## cubic iron (No. 225), neutral monovacancy (Vac_Fe), 27-atom supercell, referenced to the pure elements
DFT (PBEsol) results
remark: doubtful
ΔE_f: 2.32 eV
experiment: Fe (α, Im-3m): vacancy formation energy = 1.6 eV (paramagnetic)

## (100) monoclinic Au₄N₃F₃ surface (No. 5), slab thickness = 13.4 Å
RPBE+D3 results
valence band maximum below the vacuum level: 5.23 eV

## trigonal Ge₃Si₅ (No. 156), substitutional P impurity at the Ge site (P_Ge) (site 3 of 3), 1 in every 12 substituted
DFT-LDA results
remark: doubtful: it includes the strain energy of another functional's geometry
energy of substitution: 0.29 eV

## cubic AlB₃P₄ (No. 215)
DFT-LDA results
density ρ: 2.836 g/cm³
avg. NN distance r_NN: 2.037 Å
unit-cell edge length a: 4.752 Å
mean bond length at the B site for 4-fold coordination: 2.011 Å
mean bond length at the Al site for 4-fold coordination: 2.213 Å

## (101̄0) wurtzite zinc telluride surface (No. 186), slab thickness = 11.3 Å
RPBE+D3 results
valence band maximum below the vacuum level: 5.12 eV
experiment: ZnTe (F-43m): ionisation energy = 5.79 eV

## (100) tetragonal Zr₂SrBaO₆ surface (No. 121), slab thickness = 8.7 Å
SevenNet-0 (machine-learned potential) results
surface energy γ: 1.03 J m-2

## InAl4P3As2 (R3m), (11-20) surface, 4.0 Å film
LAK results
valence band maximum below the vacuum level: 6.09 eV

## molybdenum, thin film exposing the (111) face, ≈13-Å-thick layer
DFT (PBE) results
density of states within about 0.2 eV of the Fermi energy: 0.858 states/eV per atom